Compound & Case & Functional & Remark & Local density of states at the Fermi energy in cation plane 1 [per eV per cation] & Local density of states at the Fermi energy in cation plane 2 [per eV per cation] & Local density of states at the Fermi energy in cation plane 3 [per eV per cation] & Local density of states at the Fermi energy in cation plane 4 [per eV per cation] & Local density of states at the Fermi energy in cation plane 5 [per eV per cation] & Local density of states at the Fermi energy in cation plane 6 [per eV per cation] \\
\hline
a shorted capacitor of polar (Pca21) ZrO2 (001) between Mo(110) electrodes & 10 cation planes thick, bcc Mo strained to fit the film, abrupt single-domain model, polarization counted from cubic fluorite, planes counted from the interface that the polarization points away from & r2SCAN+rVV10 & not checked against measurements & 0.090 & 0.0054 & 0.00028 & 2.4e-05 & 2.2e-06 & 3.4e-06 \\
a shorted capacitor of polar (Pca21) Hf0.5Zr0.5O2 (001) between Mo(110) electrodes & 8 cation planes thick, ordered alloy, bcc Mo strained to fit the film, abrupt single-domain model, polarization counted from cubic fluorite, with Sc in place of all the outermost cations and 1/2 O removed for each outermost cation at its top interface, polarized away from the top interface, planes counted from the interface that the polarization points away from & r2SCAN+rVV10 & not checked against measurements & 0.045 & 0.0037 & 0.00038 & 2.5e-05 & 4.7e-05 & 0.00061 \\
shorted capacitor of wurtzite Al0.67Sc0.33N (0001) on Mo(110) and under Ti-ended TiN(111) & 8 cation planes thick, ordered alloy with zigzag chains of the rarer cation, bcc Mo and rock-salt TiN strained to fit the film, abrupt single-domain model, polarized away from the top interface, planes counted from the interface that the polarization points away from & r2SCAN+rVV10 & not checked against measurements; the top electrode is strained by up to 5.6% & 0.059 & 0.0069 & 0.00079 & 0.00011 & 0.00028 & 0.0013 \\
a shorted capacitor of polar (Pca21) Hf0.5Zr0.5O2 (001) between Nb-ended NbN(111) electrodes & 8 cation planes thick, ordered alloy, rock-salt NbN strained to fit the film, abrupt single-domain model, polarization counted from cubic fluorite, polarized from bottom to top, with one O moved from the film's outermost layer into the electrode at the bottom interface, one per 79 Å², neutral cell, planes counted from the interface that the polarization points away from & r2SCAN+rVV10 & not checked against measurements; an electrode reconstructed; the defect may be spread over several sites & 0.21 & 0.018 & 0.0020 & 0.00056 & 0.0018 & 0.019 \\
w-Ga$_{0.67}$Sc$_{0.33}$N(0001) capacitor (Ag(111) electrodes, shorted, V = 0) & 8 cation layers thick, ordered alloy with zigzag minority-cation chains, fcc Ag strained to match the film, abrupt interfaces, single domain, layers numbered from the interface the polarization points away from & r2SCAN+rVV10 & not checked against measurements & 0.0090 & 0.0022 & 0.00030 & 8.5e-05 & 0.00019 & 0.0013 \\
orthorhombic (Pca2_1) ZrO$_{2}$(001) ferroelectric capacitor with N-terminated ZrN(111) electrodes at zero bias & 8 cation planes thick, rock-salt ZrN strained to fit the film, single domain, polarization counted from cubic fluorite, planes counted from the interface that the polarization points away from & r2SCAN+rVV10 & not checked against measurements; the electrode is strained by up to 6.2%; an electrode reconstructed; an interface reacted & 0.00023 & 1.5e-05 & 1.2e-06 & 2.7e-07 & 2.9e-06 & 3.4e-05 \\
shorted capacitor of wurtzite Al$_{0.67}$Sc$_{0.33}$N (0001) on Mo(110) and under Al(111) & 8 cation planes thick, ordered alloy with zigzag chains of the rarer cation, bcc Mo and fcc Al strained to fit the film, abrupt single-domain model, polarized toward the top interface, planes counted from the interface that the polarization points away from & r2SCAN+rVV10 & not checked against measurements & 0.042 & 0.0046 & 0.00059 & 8.5e-05 & 0.00016 & 0.00076 \\
w-Al$_{0.86}$B$_{0.14}$N(0001) capacitor (Cu(111) electrodes, shorted, V = 0) & 8 cation layers thick, ordered alloy with zigzag minority-cation chains, fcc Cu strained to match the film, abrupt interfaces, single domain, layers numbered from the interface the polarization points away from & r2SCAN+rVV10 & not checked against measurements; the electrode is strained by up to 6.1% & 0.0035 & 0.00094 & 9.6e-05 & 1.6e-05 & 6.5e-05 & 0.00048 \\
wurtzite-type Al$_{0.67}$Sc$_{0.33}$N(0001) capacitor with Ti-terminated TiN(111) electrodes at zero bias & 8 cation planes thick, ordered alloy with zigzag chains of the rarer cation, rock-salt TiN strained to fit the film, abrupt single-domain model, polarized from bottom to top, with one added N atom in the layer of cation plane 6 from the bottom, one per 55 Å², neutral cell, planes counted from the interface that the polarization points away from & r2SCAN+rVV10 & not checked against measurements; the electrode is strained by up to 5.6% & 0.073 & 0.0068 & 0.00082 & 0.00019 & 0.00079 & 0.0022 \\
short-circuited Ru(0001)/Hf$_{0.5}$Zr$_{0.5}$O$_{2}$(111)/Ru(0001) capacitor with a polar Pca2_1 film & 6 cation planes thick, ordered alloy, hcp Ru strained to fit the film, abrupt single-domain model, polarization counted from cubic fluorite, with Zr in place of all the outermost cations at its top interface, polarized toward the top interface, planes counted from the interface that the polarization points away from & r2SCAN+rVV10 & not checked against measurements & 0.091 & 0.0053 & 0.00026 & 0.00034 & 0.0061 & 0.11 \\
a shorted capacitor of wurtzite Al0.67Sc0.33N (0001) between Pt(111) electrodes & 8 cation planes thick, ordered alloy with zigzag chains of the rarer cation, fcc Pt strained to fit the film, abrupt single-domain model, with Nb in place of the metal of the electrode's first plane at its top interface, polarized away from the top interface, planes counted from the interface that the polarization points away from & r2SCAN+rVV10 & not checked against measurements; an electrode reconstructed & 0.035 & 0.0044 & 0.00044 & 5.8e-05 & 0.00019 & 0.00045 \\
Pca2_1 Hf$_{0.5}$Zr$_{0.5}$O$_{2}$(111) ferroelectric capacitor with Rh(111) electrodes under short-circuit boundary conditions & 6 cation planes thick, ordered alloy, fcc Rh strained to fit the film, abrupt single-domain model, polarization counted from cubic fluorite, with 1/2 O removed and 1/2 N added for each outermost cation at its top interface, polarized away from the top interface, planes counted from the interface that the polarization points away from & r2SCAN+rVV10 & not checked against measurements & 0.064 & 0.0027 & 0.00014 & 0.00022 & 0.0043 & 0.077 \\
RuAl(110)/Pca2_1-HfO$_{2}$(001)/RuAl(110) heterostructure under short-circuit boundary conditions & 8 cation planes thick, CsCl-type RuAl strained to fit the film, abrupt single-domain model, polarization counted from cubic fluorite, polarized from bottom to top, with one O moved from the film's outermost layer into the electrode at the top interface, one per 79 Å², neutral cell, planes counted from the interface that the polarization points away from & r2SCAN+rVV10 & not checked against measurements & 0.066 & 0.0032 & 0.00023 & 1.9e-05 & 3.2e-05 & 0.00041 \\
orthorhombic (Pca2_1) Hf$_{0.5}$Zr$_{0.5}$O$_{2}$(001) ferroelectric capacitor with Ti-terminated TiN(111) electrodes at zero bias & 8 cation planes thick, ordered alloy, rock-salt TiN strained to fit the film, abrupt single-domain model, polarization counted from cubic fluorite, with 1/2 O removed and 1/2 N added for each outermost cation at its top interface, polarized away from the top interface, planes counted from the interface that the polarization points away from & r2SCAN+rVV10 & not checked against measurements; the film became distorted at an interface & 0.10 & 0.0078 & 0.00074 & 0.00016 & 0.00090 & 0.013 \\
orthorhombic (Pca2_1) Hf$_{0.5}$Zr$_{0.5}$O$_{2}$(001) ferroelectric capacitor with Ta-terminated TaN(111) electrodes at zero bias & 8 cation planes thick, ordered alloy, rock-salt TaN strained to fit the film, abrupt single-domain model, polarization counted from cubic fluorite, with 1/2 O added for each outermost cation at its top interface, polarized toward the top interface, planes counted from the interface that the polarization points away from & r2SCAN+rVV10 & not checked against measurements; an electrode reconstructed & 0.27 & 0.015 & 0.0016 & 0.00016 & 8e-05 & 0.00090 \\
a shorted capacitor of tetragonal (P4mm) PbTiO3 (001) between Ag(001) electrodes & 16 cation planes thick, ending in TiO2 below and PbO above, fcc Ag strained to fit the film, abrupt single-domain model, polarized toward the top interface, reached by spontaneous reversal from the opposite polarity, planes counted from the interface that the polarization points away from & r2SCAN+rVV10 & not checked against measurements; the electrode is strained by up to 5.0% & 0.017 & 0.0044 & 0.0014 & 0.00030 & 8.3e-05 & 2.7e-05 \\